Computed values

## orthorhombic MgGeN2 [Pna21], Ti substituting for Ge, 1 in 8
HSE06 results
substitution energy E_sub: -2.79 eV

## Ti5Sb3 [I4/mcm]
r2SCAN results
near-Fermi-level density of states (DOS, window half-width ≈ 0.4 eV): 0.915 states/eV per atom

## ThRhSb(110) slab [F-43m, cubic], 11.7 Å slab
TASK results
calculated bandgap: 0.45 eV

## Hf2Ta5C7 [R-3m]
r2SCAN-L results
remark: doubtful: it includes the strain energy of another functional's geometry
formation enthalpy: -0.83 eV per atom